{"compound": "monoclinic AcSnF₇", "space_group": "P2₁", "method": "r²SCAN", "6d orbital population per Ac atom (occupied states)": 0.8, "mean energy of the filled actinium 6d states measured from the valence band edge [eV]": -1.89, "5f orbital population per Ac atom (occupied states)": 0.4, "mean energy of the filled actinium 5f states measured from the valence band edge [eV]": -1.31, "5s orbital population per Sn atom (occupied states)": 0.5, "mean energy of the filled tin 5s states measured from the valence band edge [eV]": -5.43}
{"compound": "tetragonal Rh₂NbIn", "space_group": "P4/mmm", "method": "r²SCAN", "5p orbital population per In atom (occupied states)": 2.1, "In 5p-band center vs. EF (occupied states) [eV]": -4.00}
{"compound": "CaMg2Zn6", "space_group": "Immm", "method": "r²SCAN", "3d orbital population per Zn atom (occupied states)": 10, "Zn 3d-band center vs. EF (occupied states) [eV]": -7.41}
{"compound": "rhombohedral SrPdAu₂", "space_group": "R3̄m", "method": "r²SCAN", "4d orbital population per Pd atom (occupied states)": 9.6, "Pd 4d-band center vs. EF (occupied states) [eV]": -2.49, "5d orbital population per Au atom (occupied states)": 9.7, "Au 5d-band center vs. EF (occupied states) [eV]": -4.82}
{"compound": "monoclinic CH₄Co₂O₇P₂", "space_group": "C2/c", "method": "r2SCAN+rVV10", "3d orbital population per Co atom (occupied states)": 7.2, "mean energy of the filled cobalt 3d states measured from the valence band edge [eV]": -2.17, "1s orbital population per H atom (occupied states)": 0.5, "mean energy of the filled hydrogen 1s states measured from the valence band edge [eV]": -7.51, "2p orbital population per C atom (occupied states)": 3.6, "mean energy of the filled carbon 2p states measured from the valence band edge [eV]": -6.11}
{"compound": "La8Rh5Au", "space_group": "I-4", "method": "r²SCAN", "5d orbital population per Au atom (occupied states)": 9.5, "Au 5d-band center vs. EF (occupied states) [eV]": -5.30}
{"compound": "NZP-type KZr₂(AsO₄)₃", "method": "r²SCAN", "4p orbital population per As atom (occupied states)": 1.1, "mean energy of the filled arsenic 4p states measured from the valence band edge [eV]": -4.57, "2p orbital population per O atom (occupied states)": 5.0, "mean energy of the filled oxygen 2p states measured from the valence band edge [eV]": -2.14}
{"compound": "MgZrRhGa", "space_group": "F-43m", "method": "r²SCAN", "4p orbital population per Ga atom (occupied states)": 2.7, "Ga 4p-band center vs. EF (occupied states) [eV]": -2.86}
{"compound": "monoclinic PSe", "space_group": "C2/m", "method": "r2SCAN+rVV10", "3p orbital population per P atom (occupied states)": 3.0, "4p orbital population per Se atom (occupied states)": 4.2, "mean energy of the filled selenium 4p states measured from the valence band edge [eV]": -3.63}
{"compound": "monoclinic La₄RuPt", "space_group": "C2/c", "method": "r²SCAN", "5d orbital population per Pt atom (occupied states)": 8.9, "Pt 5d-band center vs. EF (occupied states) [eV]": -3.62}
{"compound": "monoclinic Sr₂PtTiO₆", "space_group": "P2₁/c", "method": "r²SCAN", "5d orbital population per Pt atom (occupied states)": 7.5, "mean energy of the filled platinum 5d states measured from the valence band edge [eV]": -4.18, "3d orbital population per Ti atom (occupied states)": 2.1, "mean energy of the filled titanium 3d states measured from the valence band edge [eV]": -4.08, "2p orbital population per O atom (occupied states)": 5.1, "mean energy of the filled oxygen 2p states measured from the valence band edge [eV]": -3.18}
{"compound": "triclinic C₁₇H₁₂Cl₂N₂O₂Pb", "space_group": "P1̄", "method": "r2SCAN+rVV10", "2p orbital population per N atom (occupied states)": 3.6, "mean energy of the filled nitrogen 2p states measured from the valence band edge [eV]": -4.52, "1s orbital population per H atom (occupied states)": 0.7, "mean energy of the filled hydrogen 1s states measured from the valence band edge [eV]": -6.01, "6s orbital population per Pb atom (occupied states)": 1.9, "mean energy of the filled lead 6s states measured from the valence band edge [eV]": -5.36}
{"compound": "monoclinic Ba₆AuP₂N", "space_group": "P2₁/c", "method": "r2SCAN+rVV10", "2p orbital population per N atom (occupied states)": 4.7, "N 2p-band center vs. EF (occupied states) [eV]": -2.01}
{"compound": "K2Np2VS6", "space_group": "C2/m", "method": "r2SCAN+rVV10", "3p orbital population per K atom (occupied states)": 6.0, "mean energy of the filled potassium 3p states measured from the valence band edge [eV]": -14.15, "6d orbital population per Np atom (occupied states)": 2.2, "5f orbital population per Np atom (occupied states)": 3.9, "mean energy of the filled neptunium 5f states measured from the valence band edge [eV]": -1.24, "3d orbital population per V atom (occupied states)": 3.7}
{"compound": "monoclinic Ni₂GeF₈", "space_group": "C2/m", "method": "r2SCAN+U", "2p orbital population per F atom (occupied states)": 5.6, "mean energy of the filled fluorine 2p states measured from the valence band edge [eV]": -2.80}
{"compound": "monoclinic (NH₄)₂MgF₄", "space_group": "P2₁/c", "method": "r2SCAN+rVV10", "2p orbital population per N atom (occupied states)": 4.2, "mean energy of the filled nitrogen 2p states measured from the valence band edge [eV]": -5.49, "1s orbital population per H atom (occupied states)": 0.5, "mean energy of the filled hydrogen 1s states measured from the valence band edge [eV]": -5.63, "2p orbital population per F atom (occupied states)": 5.8, "mean energy of the filled fluorine 2p states measured from the valence band edge [eV]": -1.11}